First-principles data

| compound | symmetry | case | method | remark | result |
|---|---|---|---|---|---|
| Al/Sc-terminated Al3Sc(111) with C at the transition state for inward diffusion | - | C coverage 1.1 atoms/nm², between the most stable surface site and the most stable subsurface site up to 2.15 Å deep | rev-vdW-DF2 | - | maximal displacement magnitude among host atoms 0.36 Å; host-lattice distortion energy E_dist 0.48 eV |
| ferroelectric Pca2_1 Hf0.5Zr0.5O2(001) film sandwiched between Ti-terminated TiN(111) electrodes under short-circuit conditions | - | 8 cation planes thick, ordered alloy, rock-salt TiN strained to fit the film, abrupt single-domain model, polarization counted from cubic fluorite, with 1 O removed for each outermost cation at its top interface, polarized away from the top interface | PBEsol on r2SCAN+rVV10 geometries | not checked against measurements; the film became distorted at an interface; the reference film became distorted at an interface | top-contact Schottky barrier for electrons minus that of the stoichiometric contact 0.20 eV |
| AlMe2Cl adsorbed on fluorinated wurtzite ZnO(0001), with 5.6 bridging F per nm² | - | coverage 0.92 per nm², reacted: split into AlC2H6 (on F and Zn) and Cl (on Zn), 1 Al-Cl bond opened | HSE06-D3//r2SCAN+rVV10 | not checked against measurements; the slab has an unscreened polarization field; counts from the monomer, though the vapour can be largely dimers; other products may be lower | reaction energy for chemisorption from the gas, with reaction at the surface (negative = exothermic) -3.60 eV |
| amorphous SiO2 with 4.1 OH/nm² | - | Si(NCO)4 adsorbed, 1.45 nm² periodic slab, gas held at 10 Pa | transition-state theory on r2SCAN+rVV10 | not checked against measurements; one patch of a glass that a learned potential made; the reference surface relaxed to a lower form; the slab has a lower form | log10 of the equilibrium site occupancy (fraction of sites) by the intact molecule at 250 °C, neglecting reactions -5.7 |
| isolated system of one neutral carbon atom and one neutral bismuth atom | - | head-on impact, CM-frame energies, lowest electronic state obtained | scalar-relativistic PBE0 | not checked against measurements; lacks spin-orbit coupling, which matters here | internuclear separation at closest approach for E = 1 eV 1.559 Å; internuclear separation at closest approach for E = 3 eV 1.497 Å; internuclear separation at closest approach for E = 10 eV 1.361 Å; internuclear separation at closest approach for E = 30 eV 1.170 Å; internuclear separation at closest approach for E = 100 eV 0.913 Å |
| reaction Al(Me-amd)* → Al* + Me-amd* on Ir(111) | - | Me-amd: N,N'-dimethylacetamidinate | RPBE//rev-vdW-DF2 | - | activation barrier relative to the adsorbed reactant 1.70 eV |
| bare W(110) surface | - | surface W atom (bonded to 10 W, and to 2 C and Ru of the adsorbate; 0.1 Å below the adsorbate-free surface's top heavy atom) beside intact adsorbed tricarbonyl(2,3-dimethylbutadiene)ruthenium, adsorption density 0.88 nm⁻² | r2SCAN on r2SCAN+rVV10 geometries | at best metastable, as a reacted form is lower | ground-state partial charge on W from Bader analysis 0.36 e; Bader charge of W with the core hole (hole charge included) -0.23 e |
| Pd2Si (palladium silicide) | No. 189 | freestanding [2-1-10]-oriented nanowire, 0.58 nm in diameter,, Pd8Si4 per period, 12 atoms in total | r2SCAN | partly reconstructed from the ideal cut | smeared DOS at EF (Fermi level inside the gap) 0.606 states/(eV atom) |
| gaseous FeMe(CO) | - | name: carbonyl(methyl)iron | ωB97M-V//ωB97X-D3(BJ) | not checked against measurements | adiabatic ionisation potential (AIP) 7.23 eV |
| amorphous In-Ga-Zn oxide (In:Ga:Zn = 3:1:2) | - | Zn atom (bonded to 4 O; 2.45 Å from the defect) at interstitial H (charge -1; as a hydroxyl; nearest metals Zn at 2.3 Å, Zn at 2.5 Å, In at 2.8 Å, In at 2.8 Å and Zn at 2.9 Å) | LAK on r2SCAN geometries | such values missed their lab check; a learned potential made the glass; it may ionize in a larger cell; metals trap two of the electrons, and in HSE06 such forms are almost never as stable as charge +1 | electric quadrupole interaction constant C_Q(⁶⁷Zn) -23.7 MHz |
| ZrF4 (β polymorph), (-111) surface | - | reaction Zr(acac)3* + F* + Hacac(g) → Zr(acac)4* + HF(g) at a top Zr atom (originally bonded to 6 F), surface unit cell of 1.80 nm² | HSE06-D3(BJ)//r2SCAN+rVV10 | not checked against measurements; a state may be metastable | ΔE of ligand uptake 0.54 eV |
| the gas-phase dissociation AlH3(SMe2) → AlH3 + Me2S | - | - | PBE0-D3(BJ)//ωB97X-D3(BJ) | not checked against measurements | bond dissociation energy at 0 K 0.97 eV |